Computed values

Within PBEsol, the band of the N-C stretch of CH2 bonded to C and N (mixed with the N-C stretch of CH3 bonded to N; skeletal bend at Hf bonded to three N and Si; the higher in wavenumber of 2 such; 3 modes per cell) at the reacting site after the step Si-H* + Hf(NEtMe)4 → Si-Hf(NEtMe)3* + HNEtMe on Si(100)-(2×1), with one H on each dimer atom (1.2 nm² cell) (remark: not checked against measurements; the product may have lower forms) is found to have an I_IR per cell (E ⊥ surface) of 8.3 km/mol.
Within rev-vdW-DF2, the band of the O-H stretch of OH bonded to Si (one mode per cell) at the reacting site after the step O-H* + MoOCl4 → O-MoOCl3* + HCl on α-cristobalite SiO2(101) with 4.9 single silanols per nm² (1.6 nm² cell) (remark: not checked against measurements; the product may have lower forms) is found to have an I_IR per cell (E ⊥ surface) of 8.9 km/mol.